DFT results

formula	space group	method	formation energy [eV/atom]	measured
LaBiBr$_6$	R3, no. 146	PBE	-1.4	-
BaLu2O4	Fd-3m	r²SCAN+rVV10	-3.6	-
AgHgSbSe$_3$	Cmc2$_1$, no. 36	r²SCAN+rVV10	-0.2	-
MnVO$_4$	C2/c, no. 15	PBE	-2.1	-
MgTa$_3$H$_5$	Cm, no. 8	r²SCAN	-0.2	-
NbGa$_2$	Cmcm, no. 63	r²SCAN	-0.3	-
Au$_3$In$_3$Sn$_4$Bi$_2$	P3m1, no. 156	r²SCAN	-0.1	-
FeBrF	Cm	r²SCAN+rVV10	-1.4	-
CrHf$_2$CN$_2$	C2/m, no. 12	r²SCAN	-1.2	-
BaSrTiO$_4$	C2/m, no. 12	r²SCAN	-3.3	BaSrTiO4 (phase not stated): formation enthalpy = -2276.1 kJ/mol
elemental sulfur (S)	P3$_1$21, no. 152	r²SCAN+rVV10	0.0	S (monoclinic β, P21/c): formation enthalpy = 0.3 kJ/mol (relative to rhombic sulfur)
disodium metasilicate (Na$_2$SiO$_3$)	C2/m, no. 12	r²SCAN	-2.3	Na2SiO3 (Cmc21): formation enthalpy = -372.06 kcal/mol (298 K, crystalline, from the elements)
DyMn$_6$Al$_6$	Imm2, no. 44	r²SCAN	-0.3	-
Ta5ZnB4	P4/m, tetragonal	PBE	-0.6	-
KScTi$_2$O$_6$	Amm2, no. 38	r²SCAN	-3.3	-
(C4H8O2)(Br2)	C2/m	r²SCAN+rVV10	-0.3	-
TlFeBr$_3$	Imma, no. 74	r²SCAN+U+rVV10	-0.9	-
Heusler MgNi$_2$Sb	-	r²SCAN+rVV10	-0.2	-
FrCu$_2$VS$_4$	Ama2, no. 40	r²SCAN+rVV10	-1.0	-
Na$_3$Li$_3$Al$_2$F$_{12}$ garnet	-	PBE0	-3.3	-
ZrTiTaB$_6$	P6$_3$/mmc, no. 194	r²SCAN	-1.0	-
MnRhP	P4/nmm, no. 129	r²SCAN+rVV10	-0.6	-
W$_3$ReB$_4$	Amm2, no. 38	r²SCAN	-0.3	-
copper(II) hydroxyfluoride (Cu(OH)F)	P2$_1$, no. 4	r²SCAN+rVV10	-1.3	-
Fe$_3$Zn	Pm$\bar{3}$n, no. 223	PBE	0.1	-
Pb$_3$W$_2$Tc$_2$O$_{13}$	P1, no. 1	r²SCAN+U	-1.8	-
LuZrRhZn	P4/nmm	r²SCAN	-0.6	-
calcium dibromide (CaBr$_2$)	P$\bar{3}$m1, no. 164	r²SCAN+rVV10	-2.3	CaBr2 (Pnnm): formation enthalpy = -682.8 kJ/mol
Cu2MgHfTe4	Cmm2	HSEsol	-0.6	-
NaSr4As2Te	I4/mcm	PBE	-1.0	-
K2NaVO4	I-4	r²SCAN	-2.3	-
V$_2$FeB$_4$	Immm, no. 71	PBE	-0.5	-